DFT results

wurtzite AlN, Ag atom occupying an Al lattice site, charge 0, spin 1, about C1 symmetry, nucleus: Al with 4 N at 1.87 to 1.89 Å, 1.87 Å from the atom with the most spin, the lower in axial coupling's size of 2 such; PBEsol on HSE06 geometries (remark: the isotropic part lacks core polarization); isotropic ²⁷Al HFCC: -6.96 MHz; ²⁷Al anisotropic hyperfine constant b (A∥ = a + 2b): 0.27 MHz
alpha-Al2O3, Ca atom occupying an Al lattice site adjacent to a Cl atom occupying an O lattice site, charge +1, spin 1/2, about C1 symmetry, nucleus: Al with 6 O at 1.85 to 1.97 Å, 1.87 Å from the atom with the most spin; PBEsol on HSE06 geometries (remark: the isotropic part lacks core polarization); isotropic ²⁷Al HFCC: -10.1 MHz; ²⁷Al anisotropic hyperfine constant b (A∥ = a + 2b): 0.64 MHz